PET-OMAD-S+D3(BJ) (machine-learned potential) predicts that the (11$\bar{2}$0) surface of Ga$_5$NP$_3$As (R3m, rhombohedral) (film 7.5 angstroms in thickness) has a surface energy of 0.90 J/m².